Crystal, System, Theory, Remark, Result
gaseous PdF(acac), name: (acetylacetonato)fluoropalladium, binary-encounter-Bethe (BEB) theory on G0W0 levels//ωB97X-D3(BJ), not checked against measurements, total electron-impact ionization cross section at 10 eV 0.104 Å²; total electron-impact ionization cross section at 12 eV 0.835 Å²; total electron-impact ionization cross section at 15 eV 2.71 Å²; total electron-impact ionization cross section at 20 eV 7.22 Å²; total electron-impact ionization cross section at 30 eV 14.1 Å²; total electron-impact ionization cross section at 50 eV 20.4 Å²
gaseous ScCl2(NiPr2), name: dichloro(diisopropylamido)scandium, binary-encounter-Bethe (BEB) theory on G0W0 levels//ωB97X-D3(BJ), not checked against measurements, total electron-impact ionization cross section at 10 eV 0.228 Å²; total electron-impact ionization cross section at 12 eV 1.08 Å²; total electron-impact ionization cross section at 15 eV 4.50 Å²; total electron-impact ionization cross section at 20 eV 11.4 Å²; total electron-impact ionization cross section at 30 eV 21.0 Å²; total electron-impact ionization cross section at 50 eV 28.7 Å²
gaseous MeCp, name: methylcyclopentadienyl radical, binary-encounter-Bethe (BEB) theory on G0W0 levels//ωB97X-D3(BJ), not checked against measurements, total electron-impact ionization cross section at 10 eV 0.533 Å²; total electron-impact ionization cross section at 12 eV 1.15 Å²; total electron-impact ionization cross section at 15 eV 2.66 Å²; total electron-impact ionization cross section at 20 eV 5.89 Å²; total electron-impact ionization cross section at 30 eV 10.6 Å²; total electron-impact ionization cross section at 50 eV 14.4 Å²
gaseous Rh(CO)2(NO), name: dicarbonyl(nitrosyl)rhodium, binary-encounter-Bethe (BEB) theory on Hartree-Fock orbitals with an ωB97M-V threshold, not checked against measurements, total electron-impact ionization cross section at 10 eV 0.234 Å²; total electron-impact ionization cross section at 12 eV 0.801 Å²
gaseous SiBr2I2, name: dibromodiiodosilane, binary-encounter-Bethe (BEB) theory on G0W0 levels//ωB97X-D3(BJ), not checked against measurements, total electron-impact ionization cross section at 10 eV 0.0204 Å²; total electron-impact ionization cross section at 12 eV 1.67 Å²; total electron-impact ionization cross section at 15 eV 5.73 Å²; total electron-impact ionization cross section at 20 eV 11.5 Å²; total electron-impact ionization cross section at 30 eV 18.2 Å²; total electron-impact ionization cross section at 50 eV 22.1 Å²
gaseous Ti(OMe)4(OMe2), name: (dimethyl ether)tetramethoxotitanium, binary-encounter-Bethe (BEB) theory on G0W0 levels//ωB97X-D3(BJ), not checked against measurements, total electron-impact ionization cross section at 10 eV 0.0694 Å²; total electron-impact ionization cross section at 12 eV 1.33 Å²; total electron-impact ionization cross section at 15 eV 3.98 Å²; total electron-impact ionization cross section at 20 eV 10.8 Å²; total electron-impact ionization cross section at 30 eV 20.9 Å²; total electron-impact ionization cross section at 50 eV 29.8 Å²
gaseous OsS, name: osmium monosulfide, binary-encounter-Bethe (BEB) theory on G0W0 levels//ωB97X-D3(BJ), not checked against measurements, total electron-impact ionization cross section at 10 eV 0.500 Å²; total electron-impact ionization cross section at 12 eV 1.58 Å²; total electron-impact ionization cross section at 15 eV 3.58 Å²; total electron-impact ionization cross section at 20 eV 6.13 Å²; total electron-impact ionization cross section at 30 eV 9.07 Å²; total electron-impact ionization cross section at 50 eV 10.8 Å²
gaseous FeCpCl(CO), name: carbonylchloro(cyclopentadienyl)iron, binary-encounter-Bethe (BEB) theory on G0W0 levels//ωB97X-D3(BJ), not checked against measurements; a ground state's spin is unsure, total electron-impact ionization cross section at 10 eV 0.279 Å²; total electron-impact ionization cross section at 12 eV 1.35 Å²; total electron-impact ionization cross section at 15 eV 3.34 Å²; total electron-impact ionization cross section at 20 eV 7.37 Å²; total electron-impact ionization cross section at 30 eV 13.8 Å²; total electron-impact ionization cross section at 50 eV 19.6 Å²
gaseous Rh(hfac)(CO), name: carbonyl(hexafluoroacetylacetonato)rhodium, binary-encounter-Bethe (BEB) theory on G0W0 levels//ωB97X-D3(BJ), not checked against measurements, total electron-impact ionization cross section at 10 eV 0.319 Å²; total electron-impact ionization cross section at 12 eV 1.23 Å²; total electron-impact ionization cross section at 15 eV 2.83 Å²; total electron-impact ionization cross section at 20 eV 6.90 Å²; total electron-impact ionization cross section at 30 eV 14.9 Å²; total electron-impact ionization cross section at 50 eV 23.2 Å²
gaseous RhMe(CO)4, name: tetracarbonyl(methyl)rhodium, binary-encounter-Bethe (BEB) theory on G0W0 levels//ωB97X-D3(BJ), not checked against measurements, total electron-impact ionization cross section at 10 eV 0.300 Å²; total electron-impact ionization cross section at 12 eV 1.21 Å²; total electron-impact ionization cross section at 15 eV 2.73 Å²; total electron-impact ionization cross section at 20 eV 6.57 Å²; total electron-impact ionization cross section at 30 eV 13.2 Å²; total electron-impact ionization cross section at 50 eV 19.1 Å²
gaseous SiF3(OPh), name: trifluoro(phenoxy)silane, binary-encounter-Bethe (BEB) theory on G0W0 levels//ωB97X-D3(BJ), not checked against measurements, total electron-impact ionization cross section at 10 eV 0.154 Å²; total electron-impact ionization cross section at 12 eV 0.754 Å²; total electron-impact ionization cross section at 15 eV 2.04 Å²; total electron-impact ionization cross section at 20 eV 5.41 Å²; total electron-impact ionization cross section at 30 eV 11.6 Å²; total electron-impact ionization cross section at 50 eV 17.6 Å²
gaseous BBr3(OMe2), name: tribromo(dimethyl ether)boron, binary-encounter-Bethe (BEB) theory on G0W0 levels//ωB97X-D3(BJ), not checked against measurements, total electron-impact ionization cross section at 10 eV 0.0894 Å²; total electron-impact ionization cross section at 12 eV 1.72 Å²; total electron-impact ionization cross section at 15 eV 4.94 Å²; total electron-impact ionization cross section at 20 eV 10.2 Å²; total electron-impact ionization cross section at 30 eV 17.2 Å²; total electron-impact ionization cross section at 50 eV 22.2 Å²
gaseous Pt(CO)4, name: tetracarbonylplatinum, binary-encounter-Bethe (BEB) theory on G0W0 levels//ωB97X-D3(BJ), not checked against measurements, total electron-impact ionization cross section at 10 eV 0.299 Å²; total electron-impact ionization cross section at 12 eV 1.10 Å²; total electron-impact ionization cross section at 15 eV 2.45 Å²; total electron-impact ionization cross section at 20 eV 5.52 Å²; total electron-impact ionization cross section at 30 eV 11.2 Å²; total electron-impact ionization cross section at 50 eV 16.3 Å²
gaseous MnBr(CO)5, name: bromopentacarbonylmanganese, binary-encounter-Bethe (BEB) theory on G0W0 levels//ωB97X-D3(BJ), not checked against measurements, total electron-impact ionization cross section at 10 eV 0.351 Å²; total electron-impact ionization cross section at 12 eV 1.44 Å²; total electron-impact ionization cross section at 15 eV 3.02 Å²; total electron-impact ionization cross section at 20 eV 6.65 Å²; total electron-impact ionization cross section at 30 eV 13.5 Å²; total electron-impact ionization cross section at 50 eV 19.9 Å²